First-principles data

Ca3SiO(100) (#62), terminated by Ca over CaSiO, from the bulk band edges; DFT (r2SCAN) (remark: The ionisation energy lies outside the usual range, so it may be wrong); EA 1.39 eV
SrNi(CN)4·5H2O(010) (#12), terminated by 2 H over 2 H and 2 N, from the bulk band edges; r2SCAN+rVV10; EA 4.16 eV